Computed values

crystal, symmetry, case, theory, remark, γ_surf [J/m²]
Al4Zn, R-3m, "(0001) slab, same orientation, cut at a different position", r²SCAN, -, 0.9
Ag2HgS2SnTe2, C2, (110) slab, r2SCAN+rVV10, -, 0.4
Ag2SnTe4Y, R-3m, (01-15) slab, r²SCAN, -, 0.3
GaS3Sc, P31c, (10-10) slab, r2SCAN+rVV10, -, 0.8
AsTe2Zn3, Cmc21, (310) slab, r2SCAN+rVV10, -, 0.4
BeP2Rb2Zn, Pmma, (110) slab, r²SCAN, -, 0.4
LaNiSi, I41md, "(110) slab, without spin polarization", r²SCAN, -, 1.2
Se5S, P1, (02-1) surface, r2SCAN+rVV10, -, 0.2
Ag3TaTe4, Pm, (011) surface, r²SCAN, perhaps lowered by a distortion, 0.1
Ga5GeLa3O14, P321, (20-21) slab, r²SCAN, -, 1.2
HgIn2S4, R3m, (11-20) slab, r2SCAN+rVV10, -, 0.6
low-pressure BMg3N3, -, (10-10) slab, r²SCAN, -, 1.1
Y2AgSi3, P6/mmm, (11-20) surface, r²SCAN, -, 1.3
Ag3BaO12Ta3Zn, R-3, (13-41) slab, r²SCAN, -, 0.9
AgAuS4SiZn, I-4, (101) slab, r2SCAN+rVV10, perhaps lowered by a distortion, 0.5
Al3InN4, Pmn21, (230) slab, r²SCAN, -, 2.1
CdGeN2, I-42d, (102) slab, r²SCAN, -, 1.7
As2NiO4, P42/mbc, (210) slab, r2SCAN+U+rVV10, -, 0.7
Ca24Mg7O32Pt, C2/m, (11-1) slab, r²SCAN, -, 1.2
NbO4Si, I41/amd, (110) slab, r²SCAN, -, 1.1
NZr2, I41/amd, (101) slab, GGA-PBEsol, -, 2.3
chalcopyrite-type CuN2P, -, (213) slab, r²SCAN, may be polar, 1.6
Al2MoTi, I4/mmm, (100) slab, r²SCAN, -, 1.9
CaPd6Ag, P4/mmm, (114) surface, r²SCAN, -, 1.2
Mg3Se2Te, Cc, (010) slab, r2SCAN+rVV10, -, 0.5
BaCaSn, P4/nmm, (001) slab, r²SCAN, -, 0.4
GePt3, I4/mcm, (101) slab, r²SCAN, -, 1.3
Ag5Al6O12, P-62m, (21-30) slab, r²SCAN, -, 1.2
Lu2GeO5, C2/c, (001) surface, r²SCAN, -, 1.2